Simulation summary

Compound & Symmetry & System & Theory & Remark & Result \\
\hline
a rearranged form of bare β-Si3N4(0001), after replacing 2 N by 3 O at 1.3 places per nm² & - & 1.50 nm² cell & r2SCAN+rVV10 & a rebuilt layer, which a real surface needn't reach & shift of the vacuum level from the unmodified surface, relative to the potential deep in the slab 0.08 eV \\
monoclinic InGaZnO$_{4}$ (indium gallium zinc oxide) & #10 & N incorporated on the O sublattice neighboring a Zn-on-Ga antisite defect, Ga and Zn ordered in rows, charge +1, spin 1/2, on the O site with 2 Ga and 2 Zn at a mean 1.99 Å, about Cs symmetry, nucleus: O with 1 Ga at 1.88 Å and 3 Zn at 1.96 to 2.20 Å, 3.25 Å from the atom with the most spin, mean of 2 alike & DD-PBE0 on HSE06 geometries & this charge is never the stable one & isotropic ¹⁷O HFCC -3.61 MHz; ¹⁷O axial hyperfine parameter b with A∥ = a + 2b -1.62 MHz; ¹⁷O C$_{Q}$ 2.85 MHz; ∫(ρ↑ − ρ↓) dV over the atom's Voronoi cell 0.008 electrons \\
bare W(110) slab & - & reaction Ta(NMe2)5 → Ta(NMe2)4* + NMe2* (Ta(NMe2)5 = pentakis(dimethylamido)tantalum) at a full inhibitor layer of bis(dimethylamino)dimethylsilane (bound by SiMe2(NMe2)2 → SiC4H12N* + C2H6N*; 1.3 per nm²), less one molecule per cell,, surface cell area 1.48 nm² & rev-vdW-DF2//r2SCAN+rVV10 & not checked against measurements; its electronic state is in doubt & energy barrier with respect to the adsorbed state 1.10 eV \\
4H-carborundum & - & Be incorporated on the C sublattice, quasi-cubic (k) C site, total magnetic moment 0 μB for q = +2 and 1 μB for q = +1, metastable configuration for q = +1 & HSE06 hybrid DFT & it has rearranged away from the named sites; one charge is never the lowest (negative U); such energies were too low in their lab check & vertical emission energy for recombination of a conduction band electron with the defect in charge state +2 1.20 eV; Franck-Condon photoionization energy for electron release from charge +1 2.20 eV; vertical emission energy for radiative hole capture at charge state +1 0.94 eV; vertical photoionization energy for hole emission from charge state +2 1.94 eV \\
HfO$_{2}$(001) (monoclinic, clean surface) & - & F atom (bonded to Hf of the surface; accepting an H bond from O) of reacted HF (split into F (on Hf) and H (on O)), 0.95 nm⁻² coverage & HSE06 ΔSCF on r2SCAN+rVV10 geometries & its lab check passed, but had no case like this; the surface is metastable, as it has a lower form; other products may be lower & E$_{B}$(F 1s) (adsorbate-free surface E$_{vac}$ = 0, calibrated to one experimental line) 690.43 eV \\
the aqueous cleavage of the Si-N bond of Si(NHSiH3)3-NH2 (a cluster model of silicon nitride) by OH⁻ with N(CH3)4⁺ & - & 3 further explicit waters, etchant at 1 mol/L, its parts already together, associative path & LC-ωPBE-D3(BJ)/SMD//B3LYP-D4 & this method missed its lab check & Gibbs free energy of the reactant complex relative to the separated reactants at 25 °C 23.7 kJ mol⁻¹; Gibbs energy of activation Δ‡G for TS1 measured from the isolated reactants (formation of the Si-O bond, 25 °C) 50.9 kJ mol⁻¹; Gibbs energy change from the separated reactants to the first intermediate (adduct) at 25 °C 21.2 kJ mol⁻¹; Gibbs free energy of the second transition state (H transfer) relative to the separated reactants at 25 °C 38.1 kJ mol⁻¹; Gibbs energy ΔG of the 2nd intermediate (addition complex) relative to the infinitely separated reactants at 25 °C 9.0 kJ mol⁻¹; free energy at 25 °C of the third activated complex (cleavage of the Si-N bond) with the separated reactants taken as zero 11.9 kJ mol⁻¹ \\
SiGe (F-43m) with In replacing 1.56% of the Ge atoms (3.7×10²⁰ cm⁻³) & - & ordered alloy, neutral dopants in a periodic supercell, undoped r2SCAN lattice parameters, without SOC & TASK on r2SCAN geometries & not checked against measurements & scattering potential of the dopant for valence band holes (product of cell volume and r.m.s. matrix element, wave vector change 0.49 Å⁻¹, 0.26 eV from the band edge) 76 eV Å³ \\
the Σ21 (541)[-111] symmetric tilt grain boundary in rock-salt TiN & - & - & RPBE & not checked against measurements & work of separation, W$_{sep}$ 1.80 J/m² \\
Si-N cleavage reaction in silicon nitride wet etching by aqueous OH⁻ (model cluster SiF$_{3}$-N(SiH$_{3}$)$_{2}$) & - & 3 added explicit waters, c(etchant) = 1 mol/L, along the associative path & ωB97M-V/SMD//B3LYP-D4 & this method missed its lab check; ωB97M-V's Si-N barriers are far below those from measured etch rates & effective activation Gibbs energy at 25 °C (maximum rise above the lowest preceding minimum, reactants included) 85.3 kJ mol⁻¹; decadic logarithm of the Eyring–Polanyi rate per bond in s⁻¹ at 25 °C with etchant at 1 mol dm⁻³ -2.1 \\
an isolated pair of neutral Tc and Hf atoms & - & lowest electronic state found, relative to the separate atoms & scalar-relativistic PBE0 & not checked against measurements; lacks spin-orbit coupling, which matters here & interatomic potential at 1.8 Å -1.870 eV; interatomic potential at 2 Å -3.729 eV \\
adsorbate-free Si(100) with buckled Si-Si dimers in a p(2×2) arrangement & - & surface Si atom (bonded to 3 Si, and to C of the adsorbate; 0.5 Å below the adsorbate-free surface's top heavy atom) beside intact adsorbed Cr(CO)6, 0.85 nm⁻² coverage & HSE06 ΔSCF on r2SCAN+rVV10 geometries & its lab check passed, but had no case like this & E$_{B}$(Si 2p3/2) (adsorbate-free surface E$_{vac}$ = 0, calibrated to one experimental line) 104.39 eV; E$_{B}$(Si 2p3/2) − E$_{B}$(substrate Si 2p3/2) 0.09 eV \\
polar o-HfO$_{2}$ with 6.25% of the cations replaced by Al and 1.56% of the O sites left vacant as compensation & - & fully relaxed, single Hf$_{30}$Al$_{2}$O$_{63}$ SQS & r2SCAN+rVV10 & not checked against measurements & bulk modulus (Voigt–Reuss–Hill average) 202 GPa; Hill shear modulus, G$_{H}$ 94 GPa \\
the aqueous equilibrium [GeF(OH)4]⁻ + H2O ⇌ [GeF(OH)5]²⁻ + H⁺ & - & - & ωB97M-V/SMD//B3LYP-D4 with no outer waters and a literature proton hydration energy & this method missed its lab check; the method's mean absolute error on like measurements is 4.1 log units & pKa (25 °C) 17.7; standard molar Gibbs energy of reaction at 25 °C 101.1 kJ mol⁻¹ \\
amorphous In-Ga-Zn oxide (In:Ga:Zn = 2:1:1) & - & O atom (neighbours Ga at 1.91 Å (which has 4 O), Zn at 1.96 Å (4 O), In at 2.24 Å (6 O), In at 2.33 Å (6 O); 2.3 Å from the defect) at an O vacancy (charge +2; the missing O was bonded to 1 In and 2 Ga; nearest metals In at 2.0 Å, Ga at 2.6 Å, Ga at 2.7 Å, Zn at 3.1 Å and Zn at 3.3 Å) & LAK ΔSCF on r2SCAN geometries & not checked against measurements; a learned potential made the glass; without the cell's charged background, about 0.2 eV higher per unit of positive charge & O 1s core-level shift (CLS) from the mean O binding energy in the pristine film 0.49 eV \\
amorphous In-Ga-Zn-O (In:Ga:Zn = 1:3:6) & - & Ga atom (neighbours O at 1.83, 1.86, 1.88 and 1.90 Å; nearest metal Zn at 2.94 Å; 4.5 Å from the defect) at an O vacancy (charge +1; the missing O was bonded to 4 Zn; nearest metals Zn at 1.9 Å, Zn at 2.0 Å, Zn at 2.8 Å, Zn at 2.9 Å and Zn at 3.2 Å) & HSE06 on r2SCAN geometries & a learned potential made the glass; this form is never the stable one in HSE06 & s-projected atomic spin population (PAW sphere) 0.002 electrons; p-electron spin moment of the atom within its PAW sphere 0.001 electrons; on-site d spin population (PAW sphere) 0.001 electrons \\
bare NiSi(010), in the setting Pnma, whose b is the shortest axis & - & surface Ni atom (bonded to 6 Si, and to Co of the adsorbate; 1.4 Å below the adsorbate-free surface's top heavy atom) beside intact adsorbed CoCp(CO)2, coverage 0.89 per nm² & PBEsol ΔSCF on r2SCAN+rVV10 geometries & its lab check passed, but had no case like this; the thin slab distorts; the surface is metastable, as it has a lower form; partly dissociated, with a bond stretched by over 18%; a bond of the surface opens & E$_{B}$(Ni 2p3/2) − E$_{B}$(substrate Ni 2p3/2) -0.27 eV \\
Al(CH$_{3}$)$_{2}$F* fragmentation step giving Al(CH$_{3}$)F* + CH$_{3}$* on a RhAl(110) slab with an Al/Rh mixed termination & - & - & harmonic transition-state theory on RPBE//rev-vdW-DF2 & - & log10 k$_{f}$(200 °C) in s⁻¹ 12.5; log10 k$_{f}$(300 °C) in s⁻¹ 12.5; log10 k$_{f}$(400 °C) in s⁻¹ 12.6; base-10 logarithm of the per-site reverse rate constant in s⁻¹ at 300 °C and unit coverages 10.6; log10 of the reactive sticking coefficient at 300 °C -0.3 \\
amorphous In-Ga-Zn-O (In:Ga:Zn = 5:1:6) & - & O atom (bonded to 1 In and 3 Zn at 2.00 to 2.17 Å), no defects, quench #2 & r2SCAN meta-GGA & such values missed their lab check; a learned potential made the glass & ¹⁷O NMR quadrupolar coupling parameter C_Q 1.84 MHz; quadrupole asymmetry parameter η 0.56 \\
the asymmetric 46.4° grain boundary (12 -11 5)/(16 -3 -5) (Σ29) in fcc Rh & - & - & LAK + Landauer transport & the same calculation in r2SCAN missed its lab check & area-normalized resistance 0.406 fΩ m²; mean electron reflectivity seen from the (12 -11 5) grain 47.6 %; mean electron reflectivity seen from the (16 -3 -5) grain 49.8 %; areal Landauer conductance 1.199 ×10¹⁵ S/m² \\
amorphous Ru$_{50}$Ta$_{50}$ with one Ta atom replaced by Ag & - & averaged over the different sites & RPBE on r2SCAN geometries & not checked against measurements; a learned potential made the glass; only 2 sites gave a value; sites were chosen for an easy hop of the host's atom & defect-pair binding energy with a neighbouring V_Ta (positive: attractive, negative: repulsive) 0.10 eV; barrier to jump into a neighbouring Ta vacancy 0.59 eV \\
gas-phase dissociative electron attachment e⁻ + TeMe(NHMe) → Te(NHMe) + CH3⁻ & - & - & PBE0-D3(BJ)//ωB97X-D3(BJ) & not checked against measurements & thermodynamic energy threshold E$_{thr}$ at 0 K 2.16 eV \\
(0001)-oriented α-Al$_{2}$O$_{3}$ with a hydroxylated surface (15.3 bridging OH sites/nm²) & - & cell's unreacted O-H bonds (16, held in place) around the step O-H* + Hf(OMe)4 → O-Hf(OMe)3* + MeOH, 1.4 nm² surface cell & PBEsol Born charges & not checked against measurements; rough, from few k-points & total IR intensity of their stretching modes before the reaction step (electric field normal to the surface) 101 km/mol \\
Mo(110) with adsorbed Mo(C$_{6}$H$_{6}$)(CO) & - & - & rev-vdW-DF2 & close to its periodic image, so may depend on the cell's size & minimum Mo-Mo bond length between adsorbate and surface 2.43 angstrom; shortest adsorbate-to-substrate C–Mo bond distance 2.13 angstrom; shortest adsorbate-to-substrate O–Mo bond distance 2.10 angstrom; longest C-C bond length in the adsorbate 1.48 angstrom; d$_{max}$(Mo-C) within the adsorbate 2.43 angstrom; Mo-H bond length of the adsorbed species 2.09 angstrom \\
bare Co(0001) slab & - & reaction Mo(MeCp)(CO)2(NO) → C8H6MoNO3* + H* (by C-H scission; Mo(MeCp)(CO)2(NO) = dicarbonyl(methylcyclopentadienyl)(nitrosyl)molybdenum), in-plane cell area 0.84 nm², pressure of the gas 10 Pa & transition-state theory on rev-vdW-DF2//r2SCAN+rVV10 & this method missed its lab check on sticking probabilities; other bonds change too; with estimated vibrations & base-10 logarithm of the unimolecular rate constant from the adsorbed state in s⁻¹ at 250 °C 2.9 \\